compound	system	theory	remark	result
In-Ga-O in the amorphous phase (In:Ga at. ratio 2:1)	In atom (bonded to 5 O; 3.85 Å from the defect) at an O vacancy (charge +2; the missing O was bonded to 1 In and 2 Ga; nearest metals Ga at 2.6 Å, In at 2.7 Å, In at 2.9 Å, Ga at 2.9 Å and Ga at 3.5 Å)	LAK on r2SCAN geometries	such values missed their lab check, which had only other elements; a learned potential made the glass; includes a lasting rearrangement of the glass	nuclear quadrupole interaction constant C_Q(¹¹⁵In) 111 MHz
amorphous In-Zn oxide (In:Zn = 2:1)	In atom (bonded to 5 O at 2.08 to 2.20 Å), defect-free, quenched sample 8	DFT (r2SCAN)	such values missed their lab check, which had only other elements; a learned potential made the glass	nuclear quadrupole interaction constant C_Q(¹¹⁵In) 129 MHz; ηQ 0.86
In-Zn-O in the amorphous phase (In:Zn at. ratio 5:1)	In atom (bonded to 6 O; 3.84 Å from the defect) at an O vacancy holding one H (charge +1; as H on metal; the missing O was bonded to 2 In and 2 Zn; nearest metals Zn at 1.9 Å, In at 2.2 Å, In at 2.3 Å, Zn at 2.7 Å and In at 3.8 Å)	LAK on r2SCAN geometries	such values missed their lab check, which had only other elements; a learned potential made the glass	nuclear quadrupole interaction constant C_Q(¹¹⁵In) -115 MHz
amorphous In-Ga-Zn oxide (In:Ga:Zn = 3:2:1)	In atom (neighbours O at 2.07, 2.12, 2.23, 2.39 and 2.39 Å; H at 1.77 Å; nearest metal In at 3.12 Å; 1.77 Å from the defect) at an O vacancy holding two H (charge 0; as two H on metals; the missing O was bonded to 3 In and 1 Ga; nearest metals In at 2.1 Å, Ga at 2.2 Å, In at 2.4 Å, In at 2.4 Å and Ga at 3.7 Å)	HSE06 on r2SCAN geometries	such values missed their lab check, which had only other elements; a learned potential made the glass	nuclear quadrupole interaction constant C_Q(¹¹⁵In) 422 MHz; ηQ 0.80
amorphous oxide with a metal composition of In:Ga:Zn = 3:1:1	In atom (bonded to 5 O; 2.86 Å from the defect) at interstitial H (charge +1; as a hydroxyl; nearest metals Zn at 2.2 Å, In at 2.4 Å, In at 2.6 Å, Ga at 2.6 Å and In at 2.9 Å)	DFT (r2SCAN)	such values missed their lab check, which had only other elements; a learned potential made the glass	nuclear quadrupole interaction constant C_Q(¹¹⁵In) 156 MHz; ηQ 0.81